First-principles data

gaseous FeBr2 (name: iron dibromide) was studied in binary-encounter-Bethe (BEB) theory on G0W0 levels//ωB97X-D3(BJ) (remark: not checked against measurements), where its maximum total electron-impact ionization cross section equals 11.8 Å² and its electron energy at the ionization cross section maximum equals 66 eV. Within binary-encounter-Bethe (BEB) theory on Hartree-Fock orbitals with an ωB97M-V threshold, gaseous GaCl3(C2H4) (name: trichloro(ethylene)gallium) (remark: this method missed its lab check) is found to have a maximum total electron-impact ionization cross section of 16.3 Å². Within binary-encounter-Bethe (BEB) theory on G0W0 levels//ωB97X-D3(BJ), gaseous TiOBr2 (name: dibromooxotitanium) (remark: not checked against measurements) is found to have a maximum total electron-impact ionization cross section of 13.1 Å² and an electron energy at the ionization cross section maximum of 68 eV. gaseous PMe2(SMe) (name: (methanethiolato)dimethylphosphine) was studied in binary-encounter-Bethe (BEB) theory on G0W0 levels//ωB97X-D3(BJ) (remark: this method missed its lab check), where its maximum total electron-impact ionization cross section equals 17.9 Å². gaseous BMe2(NSi2H6) (name: (disilylamino)dimethylborane) was studied in binary-encounter-Bethe (BEB) theory on G0W0 levels//ωB97X-D3(BJ) (remark: this method missed its lab check), where its maximum total electron-impact ionization cross section equals 19.0 Å². gaseous GeMeBr2 (name: dibromo(methyl)germanium) was studied in binary-encounter-Bethe (BEB) theory on G0W0 levels//ωB97X-D3(BJ) (remark: this method missed its lab check), where its maximum total electron-impact ionization cross section equals 15.6 Å². gaseous SiHMe(OEt) (name: ethoxohydrido(methyl)silicon) was studied in binary-encounter-Bethe (BEB) theory on G0W0 levels//ωB97X-D3(BJ) (remark: this method missed its lab check), where its maximum total electron-impact ionization cross section equals 14.6 Å². Within binary-encounter-Bethe (BEB) theory on G0W0 levels//ωB97X-D3(BJ), gaseous LaCp3 (name: tris(cyclopentadienyl)lanthanum) (remark: not checked against measurements) is found to have a maximum total electron-impact ionization cross section of 43.1 Å² and an electron energy at the ionization cross section maximum of 69 eV. gaseous GeCl3(NHtBu) (name: (tert-butylamino)trichlorogermane) was studied in binary-encounter-Bethe (BEB) theory on Hartree-Fock orbitals with an ωB97M-V threshold (remark: this method missed its lab check), where its maximum total electron-impact ionization cross section equals 23.7 Å². gaseous TeH(NEtMe) (name: (ethylmethylamido)hydridotellurium) was studied in binary-encounter-Bethe (BEB) theory on G0W0 levels//ωB97X-D3(BJ) (remark: this method missed its lab check), where its maximum total electron-impact ionization cross section equals 17.4 Å². Within binary-encounter-Bethe (BEB) theory on Hartree-Fock orbitals with an ωB97M-V threshold, gaseous PH2(NHMe) (name: (methylamino)phosphine) (remark: this method missed its lab check) is found to have a maximum total electron-impact ionization cross section of 9.52 Å². Within binary-encounter-Bethe (BEB) theory on G0W0 levels//ωB97X-D3(BJ), gaseous Te(OMe) (name: methoxotellurium) (remark: this method missed its lab check) is found to have a maximum total electron-impact ionization cross section of 10.2 Å². Within binary-encounter-Bethe (BEB) theory on Hartree-Fock orbitals with an ωB97M-V threshold, gaseous Si(iPr)4 (name: tetraisopropylsilane) (remark: this method missed its lab check) is found to have a maximum total electron-impact ionization cross section of 36.1 Å². gaseous SiCl3(OCH2CF3) (name: trichloro(2,2,2-trifluoroethoxy)silane) was studied in binary-encounter-Bethe (BEB) theory on Hartree-Fock orbitals with an ωB97M-V threshold (remark: this method missed its lab check), where its maximum total electron-impact ionization cross section equals 17.7 Å². gaseous TaF4(OH) (name: tetrafluoro(hydroxo)tantalum) was studied in binary-encounter-Bethe (BEB) theory on G0W0 levels//ωB97X-D3(BJ) (remark: not checked against measurements), where its maximum total electron-impact ionization cross section equals 10.3 Å² and its electron energy at the ionization cross section maximum equals 112 eV. gaseous PI2 (name: phosphorus diiodide) was studied in binary-encounter-Bethe (BEB) theory on G0W0 levels//ωB97X-D3(BJ) (remark: this method missed its lab check), where its maximum total electron-impact ionization cross section equals 15.2 Å². gaseous AlMe2(NCO) (name: (isocyanato)dimethylaluminium) was studied in binary-encounter-Bethe (BEB) theory on Hartree-Fock orbitals with an ωB97M-V threshold (remark: this method missed its lab check), where its maximum total electron-impact ionization cross section equals 12.5 Å². Within binary-encounter-Bethe (BEB) theory on Hartree-Fock orbitals with an ωB97M-V threshold, gaseous TeCl(OSiMe3) (name: chloro(trimethylsiloxo)tellurium) (remark: this method missed its lab check) is found to have a maximum total electron-impact ionization cross section of 20.4 Å². gaseous SnFCl3 (name: trichlorofluorotin) was studied in binary-encounter-Bethe (BEB) theory on G0W0 levels//ωB97X-D3(BJ) (remark: this method missed its lab check), where its maximum total electron-impact ionization cross section equals 13.5 Å². Within binary-encounter-Bethe (BEB) theory on Hartree-Fock orbitals with an ωB97M-V threshold, gaseous Ga(NEt2) (name: (diethylamido)gallium) (remark: this method missed its lab check) is found to have a maximum total electron-impact ionization cross section of 16.5 Å². gaseous BMe2I (name: iododimethylborane) was studied in binary-encounter-Bethe (BEB) theory on G0W0 levels//ωB97X-D3(BJ) (remark: this method missed its lab check), where its maximum total electron-impact ionization cross section equals 13.9 Å². gaseous COCl2 (name: carbonyl chloride) was studied in binary-encounter-Bethe (BEB) theory on G0W0 levels//ωB97X-D3(BJ) (remark: this method missed its lab check), where its maximum total electron-impact ionization cross section equals 9.30 Å². Within binary-encounter-Bethe (BEB) theory on Hartree-Fock orbitals with an ωB97M-V threshold, gaseous SnF2Br (name: bromodifluorotin) (remark: this method missed its lab check) is found to have a maximum total electron-impact ionization cross section of 8.41 Å². gaseous W(CO)5(SMe2) (name: pentacarbonyl(dimethyl sulfide)tungsten) was studied in binary-encounter-Bethe (BEB) theory on Hartree-Fock orbitals with an ωB97M-V threshold (remark: not checked against measurements), where its maximum total electron-impact ionization cross section equals 27.0 Å² and its electron energy at the ionization cross section maximum equals 82 eV.